{"compound": "WSTe", "space_group": "R3m", "system": "freestanding sheet, 2L", "method": "rVV10", "remark": "doubtful", "average electron effective mass [mₑ]": 0.47}
{"compound": "Cs3ReO4(100) surface", "space_group": "I-42m", "system": "16.8 Å thick film", "method": "HSE06 hybrid DFT", "VBM depth below vacuum [eV]": 3.6}
{"compound": "MgMnPd6", "space_group": "I4mm", "method": "DFT (PBEsol)", "magnetization M [μ_B/atom]": 0.6}
{"compound": "Ru4NiAl5", "space_group": "P4/mmm", "method": "DFT-LDA", "near-Fermi-level density of states (DOS, window half-width ≈ 0.2 eV) [states/eV per atom]": 0.632}
{"compound": "Zr3VN4", "space_group": "R-3m", "system": "Co at the vanadium position, on 1 of 4 sublattice sites", "method": "HSE06 hybrid DFT", "net spin magnetisation per cell [μ_B]": 8.405, "maximum site-projected spin moment [μ_B]": 2.234}
{"compound": "Zr5NiSb3", "space_group": "P63/mcm", "system": "Zn at the Ni position, on 1 of 4 sublattice sites", "method": "DFT (PBEsol)", "near-Fermi-level density of states (DOS, window half-width ≈ 0.4 eV) [states/eV per atom]": 0.623}
{"compound": "Al4PAsSb2(010) surface", "space_group": "Cm", "system": "4.1 Å thick film", "method": "DFT (PBEsol)", "electron affinity (EA) [eV]": 3.8}
{"compound": "NpB2 (neptunium diboride)", "space_group": "P6/mmm", "system": "neutral interstitial H atom, 24-site supercell", "method": "DFT-LDA", "remark": "doubtful: the cells may differ in a second way, such as a distortion that only some of them made, so their differences needn't come from the stated change", "near-Fermi-level density of states (DOS, window half-width ≈ 0.4 eV) [states/eV per atom]": 0.951, "net spin magnetisation per cell [μ_B]": 0.000, "maximum site-projected spin moment [μ_B]": 0.000}
{"compound": "Ir2Rh7", "space_group": "P-31m", "system": "Fe at the Ir position, on 1 of 6 sublattice sites", "method": "r2SCAN meta-GGA", "unit-cell edge length a [Å]": 4.658, "cell length c [Å]": 6.592, "average distance from the dopant site to its 12 nearest neighbors [Å]": 2.674, "relative variation of the volume per atom [%]": -0.384}
{"compound": "Ta2W", "system": "(110) surface slab, ~9 Å thick ({611} of the parent cubic lattice), outermost W replaced by Mn", "method": "HSE06 hybrid DFT", "near-Fermi-level density of states (DOS, window half-width ≈ 0.2 eV) [states/eV per atom]": 0.640, "spin polarisation in the vicinity of the Fermi level [%]": -2.07, "maximum site-projected spin moment [μ_B]": 4.040}
{"compound": "stannite-type AZTS", "system": "Se at the Ag position, on 1 of 10 sublattice sites", "method": "HSE06 hybrid DFT", "remark": "doubtful: the cell isn't fully relaxed", "substitution energy [eV]": 2.6}
{"compound": "AgNi2GaF8", "space_group": "Cmmm", "system": "neutral antisite Ag on the Ni sublattice, 24-atom supercell, elemental reference states", "method": "rMS-RPBEl", "remark": "doubtful: it includes the strain energy of another functional's geometry", "E_form [eV]": 2.1}